Q: What does rev-vdW-DF2 give for ordered Zr0.5Ti0.5Te2 (P2/m) (biaxially strained by -1.2% in the (100) plane) (remark: doubtful: the average over energy may be far from the value at the Fermi level itself, and can even change the other way)?
A: The D(E) averaged from about 0.2 eV below to about 0.2 eV above E_F is 0.372 states/eV per atom.

Q: What does r²SCAN-L give for Ag3InSe2 (R32)?
A: The D(E) averaged from about 0.2 eV below to about 0.2 eV above E_F is 0.088 states/eV per atom.

Q: What does r²SCAN+SOC give for Cu5Zn4Tl (P4/mmm)?
A: The D(E) averaged from about 0.2 eV below to about 0.2 eV above E_F is 0.240 states/eV per atom.

Task: estimate the WC result for ScCr4C4 (I4/m) (at 2 GPa).
Answer: D(E) averaged from about 0.2 eV below to about 0.2 eV above E_F 0.770 states/eV per atom